First-principles data

LDA on rescaled PBEsol geometries predicts that the [-12-10]-oriented step edge, as found on vicinal surfaces inclined toward (0001), on the (10-11) face of hexagonal cobalt metal (Co) (P63/mmc, No. 194) ((20-23) vicinal slab, no reconstruction, step height 1 layer, terrace width 10.0 Å, short first interlayer spacing on the terrace, second-lowest-energy step-edge termination (PBEsol), minimum coordination number 7 at Co) (remark: such dipoles came out smaller than the few measured ones) has a step dipole moment per period (positive if it lowers the work function) of 0.122 D.